First-principles data

Compound  Symmetry  System  Theory  Remark  Result
La$_5$Ag$_4$(010)  C2/m  4.0 Å film  r2SCAN  -  surface energy 0.87 J/m²
Hf$_3$N  R$\bar{3}$c  titanium at the hafnium position, 1 in 24  HSE06  -  density of states within about 0.4 eV of the Fermi level 0.476 states/eV per atom
HfZrVSe$_6$  R3  -  r2SCAN+D3(BJ)  -  net moment 0.13 μB per atom
Li$_2$MnBr$_5$  Cm  cadmium at the manganese position, 1 in 4  r2SCAN  -  substitution energy 1.71 eV
TiPd$_2$  I4/mmm  antimony at the palladium position, 1 in 18  PBEsol  -  substitution energy -0.45 eV
CoNiAs  Pnma  (010) surface, 7.0 Å film  r2SCAN+rVV10  -  work function 4.70 eV
Mg$_{15}$AgSi$_8$  Cm  -  PBEsol  -  density of states within about 0.4 eV of the Fermi level 0.256 states/eV per atom
NbNiSi  P4/nmm  -  MACE-MPA-0 (machine-learned potential)  without LO-TO splitting  top optical phonon 382 cm⁻¹